Simulation summary

Formula; Symmetry; System; Method; Remark; Result
a-In–Ga–Zn–O with cation ratio In:Ga:Zn = 5:1:6; -; "In atom (bonded to 6 O; 3.01 Å from the defect) at interstitial H (charge +1; as a hydroxyl; nearest metals Zn at 2.3 Å, In at 2.4 Å, In at 2.5 Å, Zn at 2.6 Å and In at 3.0 Å)"; r²SCAN; "such values missed their lab check, which had only other elements; a learned potential made the glass; the sign means little, as η is near 1"; "¹¹⁵In quadrupolar coupling constant C_Q 202 MHz; EFG tensor asymmetry 0.98"
AlMe2Cl adsorbed on bare MgO(100); -; coverage 0.71 per nm², intact; r2SCAN+rVV10; -; "shortest adsorbate–surface Cl–Mg distance 2.57 angstrom; shortest adsorbate–surface Al–O distance 1.83 angstrom; largest Al-Cl bond length change upon adsorption 0.107 angstrom; largest Al-C bond length change upon adsorption 0.037 angstrom"
BCl₃ adsorbed on α-cristobalite SiO₂(101) with 4.9 × 10¹⁴ single silanols per cm²; -; non-dissociative adsorption, θ = 0.61 nm⁻²; RPA@PBEsol//r2SCAN+rVV10; not checked against measurements; adsorption energy, negative when adsorption is favourable -0.52 eV
cleavage of hydrogen from surface-bound MoH₂, with MoH and H both staying adsorbed, on tetragonal MoSi₂(112) terminated by silicon; -; -; harmonic transition-state theory on RPBE//rev-vdW-DF2; the barrier may be too low, as DFT didn't follow the whole path; "log10 kf(200 °C) in s⁻¹ 6.3; log10 kf(300 °C) in s⁻¹ 7.5; log10 kf(400 °C) in s⁻¹ 8.4; log10 of the reverse rate coefficient in s⁻¹ per surface site at 300 °C, for unit coverages of the reacting species 6.4"
the aqueous cleavage of the Ga-O bond of Ga(OH)2(H2O)-OGa(OH)2(H2O) (a cluster model of Ga2O3) by acetic acid; -; 3 further explicit waters, etchant at 1 mol/L, a path on which the metal first binds the new group; LC-ωPBE-D3(BJ)/SMD//B3LYP-D4; "this method missed its lab check; the metal has fewer neighbors than in many solids, so may react far more easily than its film; the metal may hold too few waters; ωB97M-V's barriers on metals are below measured ones; forms with a further bridge, which can be much lower, were left out"; "ΔG‡(25 °C, largest rise from reactants or any earlier minimum) 42.5 kJ/mol; log10 of the pseudo-first-order Eyring rate constant per bond in s⁻¹ at 25 °C and 1 mol/L etchant 5.4"
3R-molybdenum disulfide; -; Al-for-Mo substitution, under the most favourable growth conditions for the dopant, Δμ_Al = -3.15 eV and Δμ_Mo = -2.97 eV relative to the elemental phases; r2SCAN+rVV10 with HSE06 band edges; not checked against measurements; "energy of formation for net charge +1 with the electron chemical potential at the VBM 3.70 eV; energy of formation for net charge 0 with the electron chemical potential at the VBM 3.29 eV; energy of formation for net charge -1 with the electron chemical potential at the VBM 3.67 eV; energy of formation for net charge -2 with the electron chemical potential at the VBM 4.53 eV; formation energy for EF in the middle of the band gap 2.96 eV"
regular hafnium-oxygen bond near the interface of amorphous HfO₂ on amorphous In₂O₃; -; 2.0 Å into the amorphous HfO2 from interface 1, total charge 0, reaction: Hf-O + H2O → Hf-OH + H-O; HSE06; "one path at one site in one model; the bonds that change differ from those named; may include a change elsewhere in the stack; not checked against measurements"; "Ea,fwd 1.40 eV; energy of the transition state relative to the final state 1.38 eV; energy of reaction (final minus initial state) 0.02 eV"
benzotriazole adsorbed on Ir(111), with a quarter layer of O in fcc hollows (2×2); -; non-dissociative adsorption, θ = 0.98 nm⁻²; r2SCAN+rVV10; -; "net charge of the adsorbed species by Bader partitioning 0.12 e; adsorption-induced work function change -1.56 eV"
a-In–Ga–Zn–O with cation ratio In:Ga:Zn = 4:2:3; -; "O atom (bonded to 2 In and 1 Ga; 2.84 Å from the defect) at interstitial H (charge -1; as H on metal; nearest metals In at 1.9 Å, In at 2.1 Å, In at 3.0 Å, Zn at 3.3 Å and Ga at 3.6 Å)"; LAK on r2SCAN geometries; "such values missed their lab check; a learned potential made the glass; usually not the lowest form at this charge"; nuclear quadrupole coupling constant C_Q of ¹⁷O 5.67 MHz
amorphous InGaZnO4 of low density (4.75 g/cm³); -; "Zn atom (bonded to 4 O; 3.54 Å from the defect) at interstitial H (charge +1; as a hydroxyl; nearest metals Ga at 2.4 Å, In at 2.7 Å, Ga at 3.3 Å, Zn at 3.5 Å and Ga at 3.7 Å)"; HSE06 on r2SCAN geometries; "such values missed their lab check; a learned potential made the glass"; ⁶⁷Zn quadrupolar coupling constant C_Q 30.8 MHz
Si(111) surface with each topmost Si atom capped by one CH₃; -; "surface C atom (bonded to 3 H and Si; level with the surface's top heavy atom; one of 9 alike)"; r2SCAN+rVV10; -; "C–H bond length 1.09 angstrom; C–Si bond length 1.91 angstrom"
formation of 2 H* from surface-bound H₂ on the (321) facet of Mo with SiCl already adsorbed at an areal density of 5.4 nm⁻²; -; surface cell area 1.11 nm²; optB88-vdW//rev-vdW-DF2; "the same calculation in rev-vdW-DF2 missed its lab check on clean surfaces' barriers; an adsorbed state may be short-lived; it may split as it lands; the layer is metastable"; ETS − EIS, with the adsorbed reactant as initial state 0.20 eV
Mo(111)/w-Al₀.₈₆Sc₀.₁₄N(0001)/Mo(111) capacitor in short circuit; -; 8 cation planes thick, ordered alloy with zigzag chains of the rarer cation, bcc Mo strained to fit the film, abrupt single-domain model, at the interface that the polarization points toward; r2SCAN+rVV10; "not checked against measurements; the electrode is strained by up to 5.8%"; "distance between the film's outermost cation plane and the first electrode plane 2.03 angstrom; buckling of the interfacial electrode plane 0.39 angstrom; areal Bader charge density of the nearer half of the electrode -3.07 e/nm²; average Bader charge per N atom in the film's outermost N layer -2.31 e; z(outermost N) − z(outermost cations) in the film (z pointing outward) -0.22 angstrom"
amorphous Si₄₄N₆₂H₂₆ (a model of SiN:H at 20 at.% H concentration); -; reaction Si-H + H2O → Si-OH + H2 of one molecule with one Si-H bond, one bond (1.48 Å) selected as representative, nearest neighbors of the attacked Si: H 1.48 Å, N 1.74 Å, N 1.75 Å, N 1.78 Å, leaving H bonded to 1 Si; PBE0-D3(BJ) on r2SCAN+rVV10 geometries; the glass is a bond-switching model; "calculated E_LUMO − E_HOMO at Γ for the starting cell without the molecule 5.20 eV; calculated cell bandgap at the Γ point with the molecule adjacent, prior to reaction 5.21 eV; calculated Γ-point band gap of the cell at the transition state 5.23 eV; calculated product-state energy gap of the cell at the Gamma point 5.21 eV"
Ge(111) with a single hydrogen atom chemisorbed on each first-layer germanium atom; -; etch step (*Ge)3GeH + HBr(g) → (*Ge)3GeBr + H2(g) (HBr replacing H), 1.25 nm² surface cell; r2SCAN+rVV10; -; "change in the slab's outward dipole per simulation cell on going from the unreacted surface to the saddle point -0.48 e Å; Hirshfeld (stockholder) charge of the reacting germanium atom in the activated complex 0.16 e; Hirshfeld (stockholder) charge of the reacting bromine atom in the activated complex -0.26 e; Δμ⊥ per cell (outward positive, post-step minus pre-step surface, any gas product gone) -0.21 e Å"
one nickel atom incorporated on the rhodium sublattice of RhAl at 0.2 Å below the Al/Rh-terminated (110) face; -; -; rev-vdW-DF2; this method missed its lab check on pure metals; "substitution energy relative to bulk Rh and ferromagnetic bulk Ni 0.74 eV; segregation energy relative to the equivalent site 4.3 Å below the surface (negative if this site is favored) -0.34 eV"
Ru₂Al₃; I4/mmm; bound F–vacancy pair, with the vacancy on the Ru site,, F in 5-fold Al coordination; RPBE on rescaled r2SCAN geometries; not checked against measurements; "interstitial F–vacancy binding energy without zero-point correction (positive = attractive) 2.96 eV; F–vacancy binding energy (relative to interstitial F, positive for attraction, with r2SCAN ZPE correction) 2.98 eV"
B diffusion toward the bulk at the Ru(0001) surface; -; B areal density 1.7 nm⁻², initial state: most stable surface site, final state: most stable subsurface site no deeper than 2.15 Å; RPBE on rescaled rev-vdW-DF2 geometries; not checked against measurements; overall classical barrier height (ZPE excluded) 1.67 eV
gas-phase reaction SnF2(OH)2 → SnF2(OH) + OH; -; -; a collision-limit estimate on ωB97M-V//PBE0-D3(BJ); not checked against measurements; "upper limit of log10 k∞ (k∞ in s⁻¹) at 200 °C -21.5; upper limit of log10 k∞ (k∞ in s⁻¹) at 300 °C -14.6; upper limit of log10 k∞ (k∞ in s⁻¹) at 400 °C -9.8"
amorphous SiOCN with 11% H (modelled as Si40O40N18C10H14); -; reaction Si-N + HF → Si-F + H-N of one molecule with one Si-N bond, at one 1.75 Å bond picked for a low product, with the attacked Si bonded to 2 O and 2 N, and the leaving N to 3 Si at angles of 125° and 126° to the bond; rev-vdW-DF2 on r2SCAN+rVV10 geometries; "the same calculation in r2SCAN+rVV10 missed its lab check on reaction energies; the glass is a bond-switching model"; overall reaction energy from the free gas molecule and guest-free glass to the product (negative if downhill) -1.43 eV
RuCl₄* + H* → RuCl₃* + HCl* on Al-terminated RuAl(100); -; -; rev-vdW-DF2; "this method missed its lab check; only an estimate, as no saddle converged"; reaction barrier referenced to the separately adsorbed reactants 2.72 eV
Sc/V-substituted TiO₂ with the α-PbO₂ crystal structure (1 Ti-site Sc and 1 Ti-site V per 8 f.u.); -; energetically preferred among sampled configurations, mechanically free, P1 structure; HSE06 on r2SCAN+rVV10 geometries; "not checked against measurements; the α-PbO2-type cell's phonons weren't tested"; calculated E_gap 3.59 eV
Gd-doped wurtzite AlN with Gd on 8.33% of cation sites; -; cell and ions relaxed to zero stress, single Al₄₄Gd₄N₄₈ SQS cell; HSE06; the same calculation in r2SCAN+rVV10 missed its lab check; "in-plane optical dielectric constant (perpendicular to c) 4.41; ion-clamped dielectric constant parallel to c 4.57"
Ti(C₂H₅)I₃* → TiI₃* + C₂H₅* reaction on aluminum-terminated γ-TiAl(110); -; -; rev-vdW-DF2; this method puts whole depositions too far uphill; ΔEr (each adsorbed species calculated separately) 0.14 eV
gaseous Pb(OH)4; -; name: tetrahydroxolead; ωB97X-D3(BJ); -; zero point energy (ZPE) 1.422 eV
B-doped rutile TiO₂ with 1 B replacing Ti and 1 interstitial H per 8 formula units; -; most stable of the configurations tested, unstressed P1 structure, axes as in ideal rutile with a ≤ b; LDA; the same calculation in PBEsol on the r2SCAN+rVV10 structure missed its lab check; "ε∞,aa 6.43; clamped-ion permittivity along the b axis 6.36; ε^∞_cc 7.50"
Mo3Al; Pm-3n; randomly placed Al vacancies, 12.0 per 100 lattice sites, or 48% of the Al sites; PBEsol; -; "crystal density 8.94 g/cm^3; relative volume difference from the pristine crystal with the same number of sites (uncertain by 0.5 percentage points or more) -5.2 %"
freestanding (111)-oriented monoclinic ZrO₂ (P21/c) thin film with a thickness of 5 cation layers; -; 1 O replaced by 2 Cl apiece on each surface per 49 Å² cell; r2SCAN+rVV10; not checked against measurements; "bond length averaged over cation layer 1 counting inward from the surface with the higher vacuum level E_vac 2.158 angstrom; bond length averaged over cation layer 2 counting inward from the surface with the higher vacuum level E_vac 2.138 angstrom; bond length averaged over cation layer 3 counting inward from the surface with the higher vacuum level E_vac 2.142 angstrom; bond length averaged over cation layer 4 counting inward from the surface with the higher vacuum level E_vac 2.146 angstrom; bond length averaged over cation layer 5 counting inward from the surface with the higher vacuum level E_vac 2.173 angstrom"
In-Zn-O in the amorphous phase (In:Zn at. ratio 1:1); -; "In atom (bonded to 6 O; to 5 O without the defect; 2.71 Å from the defect) at interstitial H (charge -1; as a hydroxyl; nearest metals In at 2.6 Å, In at 2.7 Å, In at 2.7 Å, Zn at 2.9 Å and Zn at 3.1 Å)"; LAK on r2SCAN geometries; "such values missed their lab check, which had only other elements; a learned potential made the glass; metals trap two of the electrons, and in HSE06 such forms are almost never as stable as charge +1; includes a lasting rearrangement of the glass"; ¹¹⁵In quadrupolar coupling constant C_Q 140 MHz
Sc₂MgGa₂; P4/mbm; geometry optimized at the r²SCAN level; LAK + Boltzmann transport with a constant mean free path; the same calculation in r2SCAN missed its lab check; "low-field Hall coefficient R0 for H ∥ a at T = 295 K 3.02 ×10⁻¹⁰ m³/C; initial slope dρ_H/dB of the ordinary Hall resistivity at 295 K for B ∥ c (negative if electron-like) -5.37 ×10⁻¹⁰ m³/C; ordinary RH at 295 K (low-field limit, directional average, negative if electron-like) 0.227 ×10⁻¹⁰ m³/C"
HfCoAs; Pnma; r2SCAN structure, axes b < a < c; HSE06 + Boltzmann transport with a constant mean free path; "the same calculation in r2SCAN missed its lab check; its Fermi surface is small, so slight doping could change this greatly"; "single-band carrier concentration at 295 K from the absolute value of the mean RH 0.119 ×10²² cm⁻³; μH/λ at 295 K (mean free path λ in nm) 2.23 cm2/V·s"
wet-chemical oxidation of the Ge-H bond in GeH(GeH₃)F-H (cluster model for Ge) with aqueous PAA (peracetic acid); -; stepwise oxidation mechanism, 3 additional explicit waters, etchant concentration 1 mol/L; B3LYP-D4/C-PCM; "this method missed its lab check; B3LYP-D4 and ωB97M-V disagree, so the saddle may be misplaced; ωB97M-V's barriers for Ge and SiGe are far above those from measured etch rates"; ΔG at 25 °C from the lower to the upper of the two points defining the ωB97M-V barrier 91.2 kJ/mol